Calculated properties

* In2Al2NAs3 (P3m1): HSE (remark: without LO-TO splitting) highest phonon wavenumber at q = 0 (without LO–TO splitting) 524 cm^-1
* cubic CoNi intermetallic (Pm3̄m): GGA-PBEsol formation energy from the elements 0.17 eV/atom